Crystal & Symmetry & Case & Functional & Result \\
\hline
full-Heusler Co2ZrSn & - & (100) surface plane, outermost layer a half-occupied layer of Co, subsurface ZrSn & r2SCAN & shift of the outer Co atoms toward the vacuum, relative to the slab midplane -0.28 Å \\
inverse Heusler Fe2NiGa & - & (100) surface plane, outermost layer a half-occupied layer of FeGa, subsurface FeNi & r2SCAN & shift of the outer Fe atoms toward the vacuum, relative to the slab midplane -0.14 Å; shift of the outer Ga atoms toward the vacuum, relative to the slab midplane -0.11 Å \\
tetragonal LiBa2N & P42/nmc, tetragonal & (110) surface plane, outermost layer LiBa, subsurface N & r2SCAN+rVV10 & shift of the outer Ba atoms toward the vacuum, relative to the slab midplane 0.07 Å; shift of the outer Li atoms toward the vacuum, relative to the slab midplane -0.12 Å \\
orthorhombic NbRh2 & Cmmm, orthorhombic & (010) surface plane, outermost layer Rh, subsurface Nb & r2SCAN & shift of the outer Rh atoms toward the vacuum, relative to the slab midplane -0.08 Å \\